Computed values

With r²SCAN's bands and phonons, by Fröhlich's formula, we obtain for orthorhombic RbAgF2 (Cmcm) a Fröhlich parameter max(α_e, α_h) with r²SCAN phonons of 5.4.